When BaTiO3 perovskite (2 Al_Ti + 1 O vacancy per 8 f.u.) (lowest arrangement found, stress-free, space group P4mm) is calculated with r2SCAN+rVV10 (remark: not checked against measurements), the fraction of O character at the top of the valence band is 0.99, the fractional contribution of titanium to the conduction band edge is 0.92 and the fractional contribution of oxygen to the conduction band edge is 0.07.
When the intermediate in the aqueous cleavage of the Ge-Si bond of Ge(OSiH3)3-SiH3 (a cluster model of SiGe under its native oxide) by F⁻ (3 further explicit waters, etchant at 1 mol/L, associative path; at this point: adduct) is calculated with B3LYP-D4/C-PCM, the Ge–Si distance to the leaving group is 2.381 Å, the Ge-F bond length (entering group) is 2.038 Å and the new bond–leaving group bond angle is 84 deg.
When the aqueous conversion of [Ca(OH)(H2O)6]⁺ (capped trigonal prismatic, singlet) to [Ca(OH)(H2O)4]⁺ (trigonal bipyramidal, singlet) (balanced by liquid water) is calculated with r2SCAN-D4/SMD//B3LYP-D4 with no outer waters (remark: not checked against measurements), the ΔG°(25 °C) is 19.8 kJ/mol.
We ran r2SCAN+rVV10 on the etch step *Ga + *NH2 + HF(g) → *Ga-F + NH3(g) (HF turning NH2 into NH3; once the site has reacted with 2 HF) on pristine GaN(10-10) (0.99 nm² cell) and found that its ΔZPE‡ (relative to the adsorbed state) is -0.14 eV, its ZPE correction to the transition-state energy relative to the separated reactants is -0.06 eV, its ZPE correction to the reactant adsorption energy is 0.08 eV and its ZPE correction to the reaction energy (separated reactants → separated products) is -0.05 eV.
We ran transition-state theory on rev-vdW-DF2//r2SCAN+rVV10 on tetrakis(tert-butoxo)hafnium adsorbed on a full inhibitor layer of butylphosphonic acid (bound by BuPO3H2 → PC4H10O3* + ½ H2; 5.4 per nm²), less one molecule per cell, on bare Cu(111) (1.48 nm² cell, gas at 10 Pa) (remark: not checked against measurements; the reference layer relaxed to a lower form; with estimated vibrations) and found that its log₁₀ of the equilibrium fractional surface coverage of the undissociated molecule at 250 °C, reactions excluded is -11.5.
When interstitial H (H(i)) diffusion in IrO2 (P42/mnm) (no tunneling, in the fastest direction, along [001], under 1 bar of H2, as if the solution stayed dilute and no compound formed) is calculated with RPBE + harmonic transition-state theory on rescaled r2SCAN geometries and vibrations (remark: not checked against measurements), the log₁₀[Φ/(atoms m⁻¹ s⁻¹)] at 100 °C is 3.6, the log₁₀[Φ/(atoms m⁻¹ s⁻¹)] at 400 °C is 10.7 and the log₁₀[Φ/(atoms m⁻¹ s⁻¹)] at 800 °C is 14.0.
When the gas-phase dissociation TeHEt⁺ → TeEt + H⁺ is calculated with ωB97M-V//ωB97X-D3(BJ) (remark: not checked against measurements), the 0 K dissociation energy is 7.92 eV.
When the gas-phase abstraction reaction of H atoms with MoOCl4 to give MoOCl3 and HCl is calculated with ωB97M-V//ωB97X-D3(BJ) (remark: this method missed its lab check on activation energies), the doublet TS enthalpy relative to isolated reactants (T = 298 K) is 3.8 kJ/mol.
When an adsorbed layer of oxygen atoms on ScSi(010) (Sc/Si-terminated, unit cell with c < a < b) (1.16 nm² cell) is calculated with optB88-vdW//rev-vdW-DF2 (remark: not checked against measurements; the surface itself rearranges), the mean energy of formation per adsorbate from O2(g) at 13.8 per nm² is -4.45 eV.
When zinc blende GaN with Ca on 16.7% of the cation sites and Si on 16.7% of the cation sites (stress-free, one quasi-random Ga32Ca8Si8N48 cell) is calculated with r2SCAN+rVV10, the V per cation is 23.55 Å3.
We ran r2SCAN+rVV10 on Mg-doped wurtzite ZnO with Mg on 16.7% of cation sites ((0001) film at -1% biaxial strain, one quasi-random Zn40Mg8O48 cell, single domain) (remark: this method missed its lab check) and found that its effective d33 of a film clamped by its substrate, along the film normal is 5.31 pm/V.
We ran r2SCAN+rVV10//rev-vdW-DF2 on the reaction cyclo[C(CH2CH3)(SiH2)CHCHCHCH]* → (EtCp)* + SiH2* on Ni/Si-terminated NiSi(010) (axes b < a < c) (remark: the same calculation in rev-vdW-DF2 missed its lab check) and found that its E_a from the adsorbed reactant is 0.80 eV.